DFT results

1. MgBe₃Se₄ in P4̄3m, no. 215: SOGGA static dielectric constant 8
2. Cs₃Ag₃P₂ in R3̄m, no. 166: DFT-PBEsol static dielectric constant 13
3. wolframite-type InVO₄, at 3 GPa: DFT (r2SCAN) static dielectric constant 31
4. NaSrIrH₆ in F4̄3m, no. 216: DFT (r2SCAN) static dielectric constant 8
5. RbScTe2 in R-3m, +1% uniaxial strain along [1-100]: DFT-PBEsol (remark: doubtful) static dielectric constant 16
6. AgInGa₄S₄Se₄ in P4̄2m, no. 111: DFT-PBEsol (remark: doubtful) static dielectric constant 11
7. LiGaSeS in I2₁2₁2₁, no. 24, -0.75% biaxial strain in the (001) plane: DFT-PBEsol static dielectric constant 8
8. Rb₂CaMgAs₂ in P4̄m2, no. 115, on the lattice of Rb2CaMgSb2: DFT (r2SCAN) (remark: doubtful) static dielectric constant 17
9. half-Heusler TiIrSb in F4̄3m, no. 216: DFT-PBEsol static dielectric constant 26
10. CsSbTeO6 in P312: DFT-PBEsol static dielectric constant 7
11. WN₂ in P6̄m2, no. 187, +2.4% biaxial strain in the (10-10) plane, other dimensions held: DFT-PBEsol (remark: doubtful) static dielectric constant 15
12. BGaAl₃As₅ in Imm2, no. 44: DFT-PBEsol (remark: doubtful) static dielectric constant 13
13. KLuO₂ in P6₃/mmc, no. 194, on the lattice of KYO2: DFT (LDA) static dielectric constant 16
14. delafossite AgGaO₂ in R3̄m, no. 166: DFT-PBEsol (remark: doubtful) static dielectric constant 11
15. Rb2K3AgO2Te in Pmm2: DFT-PBEsol static dielectric constant 8
16. B-V₂O₅, +4.5% biaxial strain in the (010) plane: DFT-PBEsol static dielectric constant 122 [experiment: unstrained V2O5 (Pmmn): static permittivity = 13.84]
17. ordered Mg₂Ta₀.₅Nb₀.₅N₃ in Cm, no. 8, at 5 GPa: DFT (r2SCAN) static dielectric constant 31
18. NaLiSrSiO₄ in I4̄, no. 82, -1% biaxial strain in the (001) plane: r²SCAN+D4 static dielectric constant 9
19. BaMg₅P₄ in P3̄m1, no. 164, +0.75% uniaxial strain along [1-100]: DFT-PBEsol static dielectric constant 20
20. BeZn₂S₃ in Imm2, no. 44, at 9 GPa: DFT-PBEsol static dielectric constant 8
21. Cs₂TeCl₄I₂ in I4/mmm, no. 139, at 3 GPa: DFT-PBEsol static dielectric constant 10
22. hexagonal Ga₂S₃ in P6₁, no. 169, -1% biaxial strain in the (0001) plane: DFT-PBEsol static dielectric constant 10 [experiment: unstrained Ga2S3 (γ, F-43m): static permittivity = 7.5 (298 K, infrared reflectivity)]
23. Zn₂SiO₄ phase III: DFT (r2SCAN) static dielectric constant 6 [experiment: Zn2SiO4 (willemite, R-3): static permittivity = 6.6 (ceramic, microwave frequency)]
24. Cs₃AuSeS in R3c, no. 161: r²SCAN+D3(BJ) static dielectric constant 7